Computed values

compound  space group  case  theory  remark  result
rhombohedral AuRbCsCl  R3m  -  r2SCAN+D3(BJ)  -  directionally averaged hole effective mass (harmonic mean) 3.168 m_0
tetragonal SnZn<sub>2</sub>S<sub>4</sub>  P-42m  -  SOGGA11  -  CBM effective mass 0.30 m_0
SrZn2F6  C2/m  -  PET-MAD-S 1.6 (machine-learned potential)  -  volume 14.6 Å³/atom
monoclinic Ga<sub>2</sub>Cu<sub>4</sub>Au<sub>5</sub>  C2/m  -  DFT (PBEsol)  without LO-TO splitting  highest-frequency Γ mode without LO–TO splitting 188 cm-1
Hf2Fe2Ir4CoNi3Ga4  Fmm2  -  DFT (PBEsol)  -  avg. distance from Ni to its 13 NNs 2.720 Å
trigonal AlCr<sub>8</sub>Ta<sub>2</sub>Hf  P3m1  -  optB86b-vdW  -  density of states within about 0.4 eV of the Fermi energy 0.829 states/eV per atom
tetragonal GaAg<sub>2</sub>CaS<sub>4</sub>  I-42m  (100)-oriented surface, 10.2 Å thick film  HISS  -  density of states within about 0.2 eV of the Fermi energy 0.359 states/eV per atom
tetragonal Rh<sub>9</sub>MoTa<sub>2</sub>  P4/mmm  V<sub>Ta</sub><sup>0</sup>, supercell of 48 atoms  r2SCAN+SOC  -  density of states within about 0.4 eV of the Fermi energy 0.652 states/eV per atom
monoclinic GaIn<sub>3</sub>Se<sub>3</sub>S  Pm  -  TM  -  CBM effective mass 0.13 m_0
monoclinic ordered WS<sub>1.5</sub>Te<sub>0.5</sub>  C2/m  two-dimensional (2D) nanosheet, 2-layer  HSE12s  -  E<sub>vac</sub> − E<sub>VBM</sub> 4.65 eV
rhombohedral Ga<sub>4</sub>InPSb<sub>4</sub>  R3m  (11-20)-oriented surface, 4.3 Å thick film  DFT (PBEsol)  -  electron affinity 3.85 eV
tetragonal Sr<sub>2</sub>SbBr  I4<sub>1</sub>/amd  (101)-oriented surface, 17.5 Å thick film  HSE06 hybrid DFT  -  theoretical bandgap energy 1.78 eV
o-silicon diphosphide  Pnma  two-dimensional (2D) nanosheet, 2-layer  rVV10  -  CBM effective mass 0.25 m_0
rhombohedral BeCs<sub>4</sub>P<sub>2</sub>  R-3m  V<sub>Cs</sub><sup>0</sup> (11-fold site), supercell of 28 atoms  r2SCAN meta-GGA  -  avg. 1NN radial relaxation around the defect (+ outward, − inward) -0.074 Å; maximum host-atom displacement 0.317 Å
hexagonal Ir<sub>3</sub>Mn  P6<sub>3</sub>/mmc  -  r2SCAN meta-GGA  not the ground state  mass density 18.84 g/cm³; mean nearest-neighbour distance 2.664 Å; cell length a 5.452 Å; unit-cell edge length c 4.324 Å; avg. distance from Mn to its 12 NNs 2.695 Å
tetragonal Ni<sub>6</sub>RhW  I4/mmm  (100)-oriented surface, 3.6 Å thick film  HSE06 hybrid DFT  -  theoretical bandgap energy 0.00 eV